Simulation summary

According to r2SCAN + one-dimensional multiphonon theory with HSE06 coupling, Ptᵢ in alpha-quartz SiO₂ (space group P3₂21) (net spin 0 μB at charge 0 and 1 μB at charge -1) (remark: one charge is never the lowest (negative U); one vibration describes it poorly; from an extrapolated curve; near or past the s-wave limit, so it only shows fast capture; such values missed their lab check badly, and real capture can be far faster) has a σ_n (direct multiphonon, 300 K, q = 0) of 1.4e-15 cm².
At the r2SCAN + one-dimensional multiphonon theory with HSE06 coupling level, N on O's site in β-Ga2O3 (space group C2/m) (on the O site with 3 Ga neighbours at a mean 1.91 Å, net spin 0 μB at charge +3 and 1 μB at charge +2, in a metastable form at charge +3) (remark: one charge is never the lowest (negative U); a lower electronic state was found; one charge would lose its carrier to a band; from an extrapolated curve; other routes probably dominate; such values missed their lab check badly, and real capture can be far faster) shows a σ_n (direct multiphonon, 300 K, q = +3) of 4.1e-22 cm².
At the HSE06 + one-dimensional multiphonon theory level, Si_Al in w-AlN (net spin 1 μB at charge 0 and 0 μB at charge -1) (remark: one charge is never the lowest (negative U); such values missed their lab check badly, and real capture can be far faster) shows a σ_n (direct multiphonon, 300 K, q = 0) of 3.6e-19 cm², a σ_n (direct multiphonon, 150 K, q = 0) of 5.8e-22 cm², a σ_n (direct multiphonon, 450 K, q = 0) of 8.2e-18 cm², an electron capture coefficient C_n at room temperature by direct multiphonon capture, initial charge state 0 of 7.7e-12 cm³/s and an apparent activation energy for thermally activated electron capture, from σ_n(T) near 300 K, capture at charge 0 of 0.23 eV.
According to HSE06 + one-dimensional multiphonon theory, Si_N in wurtzite GaN (space group P6₃mc) (net spin 1 μB at charge 0 and 0 μB at charge -1) (remark: from an extrapolated curve; other routes probably dominate; such values missed their lab check badly, and real capture can be far faster) has a direct multiphonon-emission cross section for valence-band hole capture at room temperature, q = -1 of 8.4e-20 cm², a direct multiphonon-emission cross section for valence-band hole capture at 150 K, q = -1 of 3.7e-20 cm², a direct multiphonon-emission cross section for valence-band hole capture at 450 K, q = -1 of 3.4e-19 cm², a direct multiphonon hole capture coefficient at room temperature for the defect in charge state -1 of 8.5e-13 cm³/s and an activation energy of the hole capture cross section near 300 K for charge state -1 of 0.07 eV.
At the HSE06 + one-dimensional multiphonon theory level, Ga on Si's site next to a vacancy of C in 4H-SiC (space group P63mc) (on the hexagonal site of Si and the quasi-cubic site of C, net spin 1 μB at charge 0 and 0 μB at charge -1, in a metastable form at charge 0) (remark: such values missed their lab check badly, and real capture can be far faster) shows a σ_n (direct multiphonon, 300 K, q = 0) of 3.7e-16 cm², a σ_n (direct multiphonon, 150 K, q = 0) of 5e-16 cm², a σ_n (direct multiphonon, 450 K, q = 0) of 3e-16 cm², an electron capture coefficient C_n at room temperature by direct multiphonon capture, initial charge state 0 of 7.3e-09 cm³/s and an apparent activation energy for thermally activated electron capture, from σ_n(T) near 300 K, capture at charge 0 of -0.01 eV.
At the HISS + one-dimensional multiphonon theory with HSE06 coupling level, As_Hf in monoclinic HfO₂ (space group P2₁/c) (net spin 1 μB at charge 0 and 0 μB at charge -1) (remark: one charge is never the lowest (negative U); the host also self-traps holes; other routes probably dominate; near or past the s-wave limit, so it only shows fast capture; such values missed their lab check badly, and real capture can be far faster) shows a direct multiphonon-emission cross section for valence-band hole capture at room temperature, q = -1 of 7.2e-18 cm².
At the r2SCAN + one-dimensional multiphonon theory with HSE06 coupling level, interstitial B in zinc-blende SiGe (space group F-43m) (an ordered alloy, net spin 0 μB at charge +1 and 1 μB at charge 0, in a metastable form at charge 0) (remark: one charge is never the lowest (negative U); the carrier changes its orbital on the way; other routes probably dominate; such values missed their lab check badly, and real capture can be far faster) shows a direct multiphonon-emission cross section for valence-band hole capture at room temperature, q = 0 of 1.5e-19 cm².
According to HSE06 + one-dimensional multiphonon theory, Te_O in monoclinic ZrO₂ (space group P2₁/c) (on the O site with 4 Zr neighbours at a mean 2.21 Å, net spin 0 μB at charge +6 and 1 μB at charge +5) (remark: it has rearranged away from the named sites; one charge is never the lowest (negative U); an unsure charge correction; one vibration describes it poorly; the host also self-traps holes; the repulsion is overstated; such values missed their lab check badly, and real capture can be far faster) has a direct multiphonon-emission cross section for valence-band hole capture at room temperature, q = +5 of 2.3e-23 cm², a direct multiphonon-emission cross section for valence-band hole capture at 450 K, q = +5 of 4.8e-22 cm², a direct multiphonon hole capture coefficient at room temperature for the defect in charge state +5 of 1.5e-16 cm³/s and an activation energy of the hole capture cross section near 300 K for charge state +5 of 0.21 eV.
At the HSE06 + one-dimensional multiphonon theory level, Ag on Ga's site in InGaZnO4 (space group P2/m) (with its cations ordered, net spin 0 μB at charge 0 and 1 μB at charge -1) (remark: other routes probably dominate; such values missed their lab check badly, and real capture can be far faster) shows a direct multiphonon-emission cross section for valence-band hole capture at room temperature, q = -1 of 4.2e-18 cm², a direct multiphonon-emission cross section for valence-band hole capture at 150 K, q = -1 of 4.3e-18 cm², a direct multiphonon-emission cross section for valence-band hole capture at 450 K, q = -1 of 5.3e-18 cm², a direct multiphonon hole capture coefficient at room temperature for the defect in charge state -1 of 3.4e-11 cm³/s and an activation energy of the hole capture cross section near 300 K for charge state -1 of 0.01 eV.
According to r2SCAN + one-dimensional multiphonon theory with HSE06 coupling, Cd on Si's site in β-Si3N4 (space group P63/m) (net spin 1 μB at charge -1 and 0 μB at charge -2) (remark: from an extrapolated curve; such values missed their lab check badly, and real capture can be far faster) has a direct multiphonon-emission cross section for valence-band hole capture at room temperature, q = -2 of 3.5e-14 cm².
According to HISS + one-dimensional multiphonon theory with HSE06 coupling, the Se_Si-V_Si complex in diamond cubic Si (net spin 1 μB at charge +1 and 2 μB at charge 0) (remark: the spin is unsure; the carrier changes its orbital on the way; from an extrapolated curve; such values missed their lab check badly, and real capture can be far faster) has a direct multiphonon-emission cross section for valence-band hole capture at room temperature, q = 0 of 4.8e-18 cm².